Calculated properties

one Ta atom adsorbed on a freestanding 1H-MoS2 monolayer bearing one upper-surface V_S, at 2% biaxial tension / r2SCAN+rVV10 (remark: this method missed its lab check) / binding energy (at its deepest site, against the free atom, positive if bound) 6.52 eV / energy relative to the free atom (at the transition state for passing through) -3.74 eV / energy relative to bulk Ta (at its deepest site) 1.79 eV / energy relative to bulk Ta (at the transition state for passing through) 4.56 eV / energy relative to an adatom on the pristine sheet (at its deepest site) -3.06 eV / energy relative to an adatom on the pristine sheet (at the transition state for passing through) -0.29 eV
Mo [Im-3m], C-Cl pair (interstitial C and Cl on Mo's site), supercell with 108 lattice sites / DFT-r2SCAN (remark: not checked against measurements; the interaction reaches far, so further shells and periodic images may matter) / binding energy (of the most stable configuration found, positive if they attract) 0.904 eV
Rh [Fm-3m], H-O pair (interstitial H and interstitial O), 108-site supercell, 3.26 Å apart, sharing 1 host neighbour, H beside 6 Rh, O beside 4 Rh / RPBE on rescaled r2SCAN geometries (remark: not checked against measurements) / binding energy (positive if they attract) -0.026 eV
Al [Fm-3m], Ta-O pair (Ta on Al's site and interstitial O), 108-site supercell, pair separation 3.49 Å, 2 common host neighbors, O coordinated by 4 Al / RPBE on rescaled r2SCAN geometries (remark: not checked against measurements; the interaction reaches far, so further shells and periodic images may matter; may not be converged with the k-mesh) / binding energy (positive if they attract) -0.038 eV
isolated Ti atom on suspended defect-free single-layer 2H-WSe2, strained 2% biaxially in tension / HSE06+rVV10 on r2SCAN+rVV10 geometries (remark: the same calculation in r2SCAN+rVV10 missed its lab check; at its deepest site the atom has taken the place of one W, which it pushed off) / binding energy (at its deepest site, against the free atom, positive if bound) 2.91 eV
Ru [P63/mmc], F-H pair (F off-centre on a vacant Ru site and interstitial H), 96-site supercell, 3.98 Å apart, sharing 1 host neighbour, F beside 3 Ru, H beside 6 Ru / PBEsol on rescaled r2SCAN geometries (remark: not checked against measurements; may include binding to the vacancy beside F; the interaction reaches far, so further shells and periodic images may matter) / binding energy (positive if they attract) -0.082 eV
NiSi (nickel silicide) [Pnma], Al-N pair (Al on Si's site and N off-centre on a vacant Ni site), structure type: MnP, supercell: 96 sites, pair distance: 4.27 Å, site-to-site distance: 4.09 Å, shared host neighbors: none, N coordination: 3 Si + 1 Ni / PBEsol on rescaled r2SCAN geometries (remark: not checked against measurements; may include binding to the vacancy beside N; the interaction reaches far, so further shells and periodic images may matter) / binding energy (positive if they attract) 0.083 eV
Cu [Fm-3m], Ni-C pair (Ni on Cu's site and interstitial C), supercell of 108 sites, pair distance 4.03 Å, 1 shared host neighbour, C with 6 neighbouring Cu / PBEsol on rescaled r2SCAN geometries (remark: not checked against measurements; may not be converged with the k-mesh) / binding energy (positive if they attract) -0.007 eV
isolated In atom on suspended defect-free single-layer 2H-MoS2, strained 2% biaxially in tension / HSE06+rVV10 on r2SCAN+rVV10 geometries (remark: the same calculation in r2SCAN+rVV10 missed its lab check) / binding energy (at its deepest site, against the free atom, positive if bound) 1.84 eV / energy relative to the free atom (at the transition state for passing through) 3.26 eV
RuAl [Pm-3m], N-O pair (interstitial N and interstitial O), CsCl type structure, 108-site supercell / RPBE on rescaled r2SCAN geometries (remark: not checked against measurements; the interaction reaches far, so further shells and periodic images may matter) / binding energy (of the most stable configuration found, positive if they attract) -0.088 eV
one Cs atom on free-standing monolayer 1T-ZrS2 with one S vacancy in the upper face / HSE06+rVV10 on r2SCAN+rVV10 geometries (remark: the same calculation in r2SCAN+rVV10 missed its lab check; a site away from the opening is lower) / binding energy (at its deepest site, against the free atom, positive if bound) 2.88 eV / energy relative to an adatom on the pristine sheet (at its deepest site) 0.19 eV
Ir [Fm-3m], Mn-N pair (Mn on Ir's site and interstitial N), 108-site supercell / DFT-r2SCAN (remark: not checked against measurements; the functionals find different magnetic states) / binding energy (of the most stable configuration found, positive if they attract) 0.557 eV
single Cs atom on freestanding graphene with a divacancy reconstructed into three pentagons and three heptagons / rev-vdW-DF2 on r2SCAN+rVV10 geometries (remark: the same calculation in r2SCAN+rVV10 missed its lab check) / binding energy (at its deepest site, against the free atom, positive if bound) 2.61 eV / energy relative to the free atom (at the transition state for passing through) 11.39 eV / energy relative to an adatom on the pristine sheet (at its deepest site) -1.08 eV / energy relative to an adatom on the pristine sheet (at the transition state for passing through) 12.92 eV
one Ca atom on free-standing pristine monolayer 1H-MoSe2 / HSE06+rVV10 on r2SCAN+rVV10 geometries (remark: the same calculation in r2SCAN+rVV10 missed its lab check) / binding energy (at its deepest site, against the free atom, positive if bound) 1.22 eV / energy relative to the free atom (at the transition state for passing through) 2.44 eV
single Sc atom on S-deficient freestanding monolayer 1T-TiS2, one S atom removed from the top surface / HSE06+rVV10 on r2SCAN+rVV10 geometries (remark: the same calculation in r2SCAN+rVV10 missed its lab check; a lower state that displaces an atom of the sheet isn't counted) / binding energy (at its deepest site, against the free atom, positive if bound) 5.42 eV / energy relative to an adatom on the pristine sheet (at its deepest site) 0.05 eV
Nb [Im-3m], Ta-O pair (Ta on Nb's site and interstitial O), supercell with 108 lattice sites / RPBE on rescaled r2SCAN geometries (remark: not checked against measurements) / binding energy (of the most stable configuration found, positive if they attract) 0.052 eV
one Cr atom on free-standing single-layer 1H-MoS2 with 2 S vacancies at nearest separation across the two faces, at +2% (tensile) biaxial strain / HSE06+rVV10 on r2SCAN+rVV10 geometries (remark: the same calculation in r2SCAN+rVV10 missed its lab check) / binding energy (at its deepest site, against the free atom, positive if bound) 2.99 eV / energy relative to an adatom on the pristine sheet (at its deepest site) -1.49 eV
one K atom on free-standing monolayer 1H-MoSe2 with a vacancy of one Mo and three of its Se neighbours (cut from the upper face) / rev-vdW-DF2 on r2SCAN+rVV10 geometries (remark: the same calculation in r2SCAN+rVV10 missed its lab check) / binding energy (at its deepest site, against the free atom, positive if bound) 2.45 eV / energy relative to the free atom (at the transition state for passing through) 0.11 eV / energy relative to an adatom on the pristine sheet (at its deepest site) -1.18 eV / energy relative to an adatom on the pristine sheet (at the transition state for passing through) 1.38 eV
lone lead atom on a free-standing one-layer 1H-MoTe2 membrane with one missing Te atom in the top face / HSE06+rVV10 on r2SCAN+rVV10 geometries (remark: the same calculation in r2SCAN+rVV10 missed its lab check) / binding energy (at its deepest site, against the free atom, positive if bound) 4.17 eV / energy relative to the free atom (at the transition state for passing through) 0.65 eV / energy relative to an adatom on the pristine sheet (at its deepest site) -2.97 eV / energy relative to an adatom on the pristine sheet (at the transition state for passing through) 1.84 eV
NiAl [Pm-3m], F-O pair (F off-centre on a vacant Ni site and O off-centre on a vacant Ni site), CsCl type structure, 108-site supercell, 4.70 Å apart, on lattice sites 2.86 Å apart, sharing no host neighbours, F beside 2 Al, O beside 4 Al and 1 Ni / RPBE on rescaled r2SCAN geometries (remark: not checked against measurements; may include binding to the vacancies beside the guests; the interaction reaches far, so further shells and periodic images may matter) / binding energy (positive if they attract) -0.327 eV
one Sr atom on free-standing monolayer 1T-ZrS2 with two S vacancies, one in each face and as close as they can be / RPBE on r2SCAN+rVV10 geometries (remark: the same calculation in r2SCAN+rVV10 missed its lab check; includes a lasting relaxation of the sheet; the empty opening is metastable) / binding energy (at its deepest site, against the free atom, positive if bound) 3.14 eV / energy relative to the free atom (at the transition state for passing through) -1.33 eV / energy relative to an adatom on the pristine sheet (at its deepest site) 0.22 eV / energy relative to an adatom on the pristine sheet (at the transition state for passing through) 2.03 eV
one V atom on free-standing pristine monolayer 1T-PtSe2 / RPBE on r2SCAN+rVV10 geometries (remark: the same calculation in r2SCAN+rVV10 missed its lab check; at its deepest site the atom has taken the place of one Pt, which it pushed off) / binding energy (at its deepest site, against the free atom, positive if bound) 3.97 eV
lone indium (In) atom on free-standing pristine graphene, lattice stretched 4% in both in-plane directions / HSE06+rVV10 on r2SCAN+rVV10 geometries (remark: the same calculation in r2SCAN+rVV10 missed its lab check) / binding energy (at its deepest site, against the free atom, positive if bound) 1.30 eV / energy relative to the free atom (at the transition state for passing through) 9.34 eV
one Cd atom on suspended single-layer 1H-MoSe2 with two vertically aligned Se vacancies, one per face / RPBE on r2SCAN+rVV10 geometries (remark: the same calculation in r2SCAN+rVV10 missed its lab check) / binding energy (at its deepest site, against the free atom, positive if bound) -0.58 eV / energy relative to the free atom (at the transition state for passing through) 3.09 eV / energy relative to an adatom on the pristine sheet (at its deepest site) 0.43 eV / energy relative to an adatom on the pristine sheet (at the transition state for passing through) 2.93 eV